Crystal & Symmetry & Functional & Result \\
\hline
Ca$_{5}$ScAu$_{6}$ & Cmmm, orthorhombic & r²SCAN & product of resistivity and electron mean free path along the least favourable axis 13.7 ×10⁻¹⁶ Ω m² \\
InGa$_{2}$Ge & R$\bar{3}$m, rhombohedral & r²SCAN & interband ε$_{2}$ at 0.5 eV 52; interband ε$_{2}$ at 0.75 eV 36; interband ε$_{2}$ at 1 eV 56; interband ε$_{2}$ at 1.25 eV 67; interband ε$_{2}$ at 1.5 eV 45; interband ε$_{2}$ at 2 eV 31 \\
HgUCl$_{4}$ & C2/c, monoclinic & r2SCAN+rVV10 shifted to the HSE06 gap & n$_{∞}$ 1.98; optical dielectric constant 3.94; index of refraction at 589 nm 2.07; double refraction at long wavelengths 0.053; double refraction for 589 nm light 0.104; photon energy at which the direct absorption coefficient reaches 1 μm⁻¹ 1.61 eV \\
Ag$_{3}$NbO$_{4}$ & C2/c, monoclinic & r²SCAN & elastic stiffness C11 49.9 GPa; elastic stiffness C12 52.9 GPa; elastic stiffness C13 55.2 GPa; elastic stiffness C22 87.2 GPa; elastic stiffness C23 73.9 GPa; elastic stiffness C33 118 GPa \\